First-principles data

Compound  Space group  Case  Functional  Remark  Result
triclinic CaGe₂O₅  -  Na_Ge (site 1 of 3), sublattice concentration 1/8  r2SCAN meta-GGA  -  net spin moment of the cell 3 μB
ordered AlP₀.₅Sb₀.₅  R3m, no. 160  Ge_Sb (site 2 of 2), sublattice concentration 1/8  SCAN  doubtful  net spin moment of the cell 0.362 μB; largest spin moment on one atom 0.043 μB
cubic La₂O₃  Ia3̄, no. 206  Pb_La (site 1 of 2), sublattice concentration 1/16  DFT (PBEsol)  -  net spin moment of the cell 1 μB; largest spin moment on one atom 0.177 μB
Ca₂MgS₃  P3̄m1, no. 164  Li_Mg, sublattice concentration 1/4  N12  doubtful: the moment doesn't fit the electron count, so bands are partly filled on this k-mesh  net spin moment of the cell 0.526 μB; largest spin moment on one atom 0.037 μB
Hg₇STe₆  I4̄m2, no. 119  vanadium-for-Hg substitution (site 4 of 4), sublattice concentration 1/14  SCAN+rVV10  doubtful: the moment doesn't fit the electron count, so bands are partly filled on this k-mesh  net spin moment of the cell 2.778 μB; largest spin moment on one atom 2.435 μB
perovskite LaZrNO₂  -  Nᵢ⁰, 40 atoms/cell  r2SCAN+D3(BJ)  -  net spin moment of the cell 1 μB; largest spin moment on one atom 0.228 μB
CdCN₂  R3̄m, no. 166  Ir_Cd, sublattice concentration 1/8  BEEF-vdW  doubtful  net spin moment of the cell 0.483 μB; largest spin moment on one atom 0.142 μB
TiS₃  P2₁/m, no. 11  Cr_Ti, sublattice concentration 1/8  r2SCAN+rVV10  -  net spin moment of the cell 2 μB; largest spin moment on one atom 2.356 μB